Simulation summary

| Formula | Space group | System | Theory | Remark | Result |
|---|---|---|---|---|---|
| Be<sub>8</sub>SbTe<sub>7</sub> | #42 | near configuration | PBEsol | doubtful | net spin magnetisation per cell 0.147 Bohr magnetons; largest local spin magnetic moment μ<sub>spin</sub> 0.019 Bohr magnetons; defect pairing energy (negative when pairing is favourable) -0.067 eV |
| CsTlSnF<sub>6</sub> | #156 | neutral Vac<sub>F</sub> center (1-fold site), periodic cell with 27 atoms | PBE | - | net spin magnetisation per cell 1 Bohr magnetons |
| wurtzite GaP | - | neutral P<sub>i</sub> center, periodic cell with 36 atoms | PBEsol | doubtful | net spin magnetisation per cell 0.097 Bohr magnetons; largest local spin magnetic moment μ<sub>spin</sub> 0.014 Bohr magnetons |
| ScGe<sub>2</sub>NbO<sub>8</sub> | #82 | Sb<sub>Ge</sub> center (site 1 of 2), 1 of 4 replaced | r2SCANh | doubtful | net spin magnetisation per cell 0.250 Bohr magnetons; largest local spin magnetic moment μ<sub>spin</sub> 0.036 Bohr magnetons |
| Sn<sub>3</sub>S<sub>5</sub>Se | #156 | Bi<sub>S</sub> center (site 2 of 5), 1 of 20 replaced | r2SCAN+rVV10 | doubtful | net spin magnetisation per cell 0.125 Bohr magnetons; largest local spin magnetic moment μ<sub>spin</sub> 0.047 Bohr magnetons |
| wurtzite InP | #186 | Pb<sub>In</sub> center, 1 of 18 replaced | LDA | doubtful | net spin magnetisation per cell 0.162 Bohr magnetons; largest local spin magnetic moment μ<sub>spin</sub> 0.018 Bohr magnetons |
| ordered W<sub>0.25</sub>Mo<sub>0.75</sub>S<sub>2</sub> | #25 | neutral Vac<sub>Mo</sub> center (site 2 of 3), periodic cell with 24 atoms | B3LYP | doubtful | net spin magnetisation per cell 0.500 Bohr magnetons; largest local spin magnetic moment μ<sub>spin</sub> 0.225 Bohr magnetons |
| MgO | Fm-3m | neutral Mg vacancy, 54-atom cell | LAK | - | net spin magnetisation per cell 2 Bohr magnetons; largest local spin magnetic moment μ<sub>spin</sub> 0.192 Bohr magnetons |